DFT results

Task: estimate the r2SCAN+rVV10 result for the (130) surface of Li2CaB3 (Cmcm).
Answer: E_vac − EF 3.1 eV

Task: estimate the DFT-r2SCAN result for trigonal SrMgZnN₂ (P3, no. 143).
Answer: bulk modulus 111 GPa